{"compound": "regular Hf-O bond near the interface of amorphous HfO2 on monolayer WSe2", "system": "2.4 Å into the amorphous HfO2 from interface 1, total charge 0, reaction: Hf-O + H2O → Hf-OH + H-O", "method": "HISS", "remark": "one path at one site in one model; the end is hardly a minimum; the products have a lower arrangement; not checked against measurements", "energy of the final state with respect to the neutral site plus free H2O [eV]": 0.58}
{"compound": "bare (0001) face of ruthenium", "system": "reaction HfCp(NMe2)3 → Hf(C5H5)(NMe2)2* + NMe2* (HfCp(NMe2)3 = (cyclopentadienyl)tris(dimethylamido)hafnium) at a full inhibitor layer of 1,2,4-triazole (bound by triazole → C2H3N3*; 3.8 per nm²), less one molecule per cell,, 1.57 nm² surface unit cell", "method": "rev-vdW-DF2//r²SCAN+rVV10", "remark": "not checked against measurements; an unconfirmed saddle", "transition-state energy relative to the separated reactants [eV]": 0.10, "ΔE‡ (from the adsorbed state) [eV]": 1.14, "shift of the transition-state energy by the inhibitor, inhibited less uninhibited surface, each at its best site [eV]": 1.87}
{"compound": "Gd-doped zinc-blende Al0.67Sc0.33N (8.33% of cations replaced)", "system": "stress-free, Al28Sc16Gd4N48 SQS supercell, one configuration", "method": "PBEsol", "remark": "not checked against measurements", "energy relative to the wurtzite phase [meV per formula unit]": 123.7}
{"compound": "dried amorphous SiO2 with 1.4 × 10¹⁴ free OH/cm² and strained, exposed surface Si", "system": "reaction O-H* + Ge2H6 → O-GeH3* + GeH4, A = 1.45 nm², P = 10 Pa", "method": "transition-state theory on HSE06-D3(BJ)//r²SCAN+rVV10", "remark": "r2SCAN+rVV10 missed its lab check on sticking probabilities; one patch of a glass that a learned potential made; the slab has a lower form; with estimated vibrations", "log10 of the net rate per site in s⁻¹ at 150 °C, ignoring competing reactions": -20.3, "log10 of the net rate per site in s⁻¹ at 250 °C, ignoring competing reactions": -16.6, "log10 of the net rate per site in s⁻¹ at 350 °C, ignoring competing reactions": -14.0, "log10 of the net rate per site in s⁻¹ at 450 °C, ignoring competing reactions": -12.2}
{"compound": "the aqueous cleavage of the Si-N bond of Si(OH)3-NH2 (a cluster model of silicon nitride) by NH2O⁻", "system": "3 further explicit waters, etchant at 1 mol/L, associative path", "method": "DLPNO-CCSD(T)/CBS//B3LYP-D4 plus ωB97M-V/SMD solvation", "remark": "this method missed its lab check; ωB97M-V's Si-N barriers are far below those from measured etch rates", "largest free energy barrier at 25 °C measured from the reactants or any preceding minimum [kJ mol⁻¹]": 44.1, "decadic logarithm of the Eyring–Polanyi rate per bond in s⁻¹ at 25 °C with etchant at 1 mol dm⁻³": 5.1}
{"compound": "orthorhombic antipolar Hf0.5Zr0.5O2 (space group No. 61, Pbca) containing scandium on 6.25% of its cation sites and charge-balancing oxygen vacancies on 1.56% of its O sites", "system": "coherent with the (001) plane of the polar phase at -2% biaxial strain, in its own most stable orientation, one SQS supercell (Hf15Zr15Sc2O63)", "method": "r²SCAN+rVV10", "remark": "not checked against measurements", "shortest lattice parameter of the pseudocubic cell [Å]": 4.939, "middle pseudocubic lattice parameter [Å]": 5.136, "long-axis lattice parameter of the pseudocubic cell [Å]": 5.244}
{"compound": "gas-phase dissociation tBu-amd⁻ → CH3CNC(CH3)3 + NtBu⁻", "system": "parent molecule: the neutral radical of the N,N'-di-tert-butylacetamidinato ligand", "method": "ωB97M-V//ωB97X-D3(BJ)", "remark": "not checked against measurements", "D(0 K) [eV]": 4.84}
{"compound": "hydroxylated monoclinic HfO2(-111), with 2.3 terminal OH and 2.3 bridging OH per nm²", "system": "reaction HfCl4 → HfCl3* + Cl*, 1.31 nm² cell, gas at 10 Pa", "method": "transition-state theory on rev-vdW-DF2//r²SCAN+rVV10", "remark": "this method missed its lab check on sticking probabilities; a higher saddle may lie on the way; other bonds change too", "log10 of the first-order rate constant for reaction of the adsorbed species, in s⁻¹, at 250 °C": 8.9}
{"compound": "single Rh adatom on bare C54-TiSi2(001)", "system": "not restricted to non-reactive adsorption", "method": "RPBE", "remark": "the same calculation in r2SCAN+rVV10 missed its lab check; may include a change of the surface itself; it reacts with the surface, and a lower structure may well be missing; the thin slab distorts; the surface is metastable, as it has a lower form", "binding energy relative to the free atom (positive = bound) [eV]": 6.11}
{"compound": "amorphous In2O3", "system": "O atom (bonded to 4 In; 2.64 Å from the defect) at an O vacancy holding one H (charge +1; as H on metal; the missing O was bonded to 3 In; nearest metals In at 1.9 Å, In at 2.3 Å, In at 2.4 Å, In at 3.4 Å and In at 4.0 Å)", "method": "LAK on r²SCAN geometries", "remark": "such values missed their lab check; a learned potential made the glass; the sign means little, as η is near 1", "¹⁷O quadrupole coupling C_Q (eQV_zz/h) [MHz]": -3.45}
{"compound": "NO overlayer on Mo(111)", "system": "1.2 nm² surface supercell", "method": "r²SCAN+rVV10//rev-vdW-DF2", "remark": "the surface itself rearranges; at best metastable in rev-vdW-DF2; a forced packing, past saturation", "mean energy of adsorption per adsorbed species at 17.5 nm⁻² (more negative = stronger binding, zero = unbound) [eV]": -2.18}
{"compound": "cubic Ta (elemental tantalum)", "space_group": "No. 229", "system": "step running along the [1-10] direction on the (110) facet, no reconstruction, monolayer-high, from the (9 9 -2) vicinal surface with 14.8 Å wide terraces", "method": "r²SCAN+rVV10 on rescaled PBEsol geometries", "remark": "such dipoles came out smaller than the few measured ones", "step-edge dipole p_step per unit cell along the step (positive if the work function drops) [D]": 0.703}
{"compound": "the gas-phase dissociative electron attachment e⁻ + RhCp(C4H6) → RhCp⁻ + 1,3-C4H6", "system": "ligand: butadiene", "method": "B2GP-PLYP-D3(BJ)//ωB97X-D3(BJ)", "remark": "not checked against measurements", "thermodynamic threshold energy at 0 K [eV]": 3.14}
{"compound": "Gd- and F-doped o-ZrO2 (Pca2₁), Gd on 6.25% of cation sites and F on 3.12% of anion sites", "system": "fully relaxed, one Zr30Gd2O62F2 special quasirandom structure (SQS), single-domain, x_1 along the long axis and x_3 along P, with P referenced to fluorite", "method": "r²SCAN+rVV10", "remark": "not checked against measurements", "stiffness tensor element c11 [GPa]": 355, "stiffness tensor element c22 [GPa]": 377, "stiffness tensor element c33 [GPa]": 368, "stiffness tensor element c23 [GPa]": 127, "stiffness tensor element c13 [GPa]": 109, "stiffness tensor element c12 [GPa]": 142}
{"compound": "gas-phase dissociative ionization e⁻ + Rh(acac)(CO) → Rh(CO) + acac⁺ (rearranged) + 2 e⁻", "system": "acac: acetylacetonato", "method": "PBE0-D3(BJ)//ωB97X-D3(BJ)", "remark": "not checked against measurements", "thermodynamic threshold energy at 0 K [eV]": 11.79}
{"compound": "gas-phase dissociative electron attachment e⁻ + SiH(OEt) → Si(OEt) + H⁻", "method": "CCSD(T)//ωB97X-D3(BJ)", "remark": "not checked against measurements", "thermodynamic threshold energy at 0 K [eV]": 2.46}